DFT-PBE predicts that LaGdO3 (P3m1) has a largest spin moment on one atom of 6.905 μB.
As measured, ZrO2 (tetragonal, P42/nmc) has a smallest direct gap of 5.87 eV (film, nanostructure, 5 nm layers in Al2O3 nanolaminate, Al2O3 absorption subtracted, optical transmission and reflection). GW (G₀W₀@PBE) gives ZrO2 (P42/nmc) (-2% uniaxial strain along [110]) a computed smallest direct gap of 5.564 eV.